First-principles data

monoclinic HfO2 (space group P21/c, monoclinic), substitutional Mo on the Hf site, charge 0, spin 1, about C1 symmetry, nucleus: Hf with 7 O at 2.04 to 2.24 Å, 3.41 Å from the atom with the most spin
functional: DD-PBE0 on HSE06 geometries
net spin on the atom (in its Voronoi cell): 0.002 electrons

α-quartz SiO2 (space group P3221, trigonal), complex formed by an O interstitial and an O interstitial, charge +1, spin 1/2, about C2 symmetry, nucleus: Si with 4 O at 1.60 to 1.62 Å, 3.59 Å from the atom with the most spin, mean of 2 alike
functional: HSE06 hybrid DFT
net spin on the atom (in its Voronoi cell): 0.000 electrons

diamond cubic Si (space group Fd-3m), interstitial Ti, charge +2, spin 1, about C3v symmetry, nucleus: Si with 4 Si at 2.35 to 2.42 Å and 1 Ti at 2.81 Å, 2.81 Å from the atom with the most spin, mean of 3 alike
functional: HSE06 hybrid DFT
net spin on the atom (in its Voronoi cell): 0.083 electrons
net s spin on the atom (in its PAW sphere): 0.001 electrons
net p spin on the atom (in its PAW sphere): 0.029 electrons

4H-SiC (space group P63mc, hexagonal), substitutional Mg on the Si site, 4H polytype, charge -1, spin 1/2, on the quasi-cubic site of Si, about Cs symmetry, nucleus: Si with 4 C at 1.85 to 1.89 Å, 1.85 Å from the atom with the most spin, mean of 2 alike
functional: DD-PBE0 on HSE06 geometries
net spin on the atom (in its Voronoi cell): 0.004 electrons

β-Si3N4, complex formed by substitutional Mg on the Si site and substitutional O on the N site, charge 0, spin 1/2, on the N site with 3 Si at a mean 1.74 Å, about C1 symmetry, nucleus: Si with 4 N at 1.72 to 1.74 Å, 1.74 Å from the atom with the most spin, the higher in isotropic coupling's size of 2 such
functional: DD-PBE0 on HSE06 geometries
net spin on the atom (in its Voronoi cell): 0.002 electrons